DFT results

- bare m-HfO2(-111) surface, surface Hf atom (bonded to 6 O, and to N of the adsorbate; 1.4 Å below the adsorbate-free surface's top heavy atom; one of 2 alike) beside intact adsorbed benzotriazole, adsorbed at an areal density of 0.76/nm²: r2SCAN ΔSCF on r2SCAN+rVV10 geometries (remark: its lab check passed, but had no case like this; its calibration, in a metal, may not carry over; at best metastable, as a reacted form is lower; less sure for a transition metal in a compound) Hf 4f7/2 core ionization energy (relative to the vacuum level of the surface with no adsorbate, calibrated using one experimental peak) 21.69 eV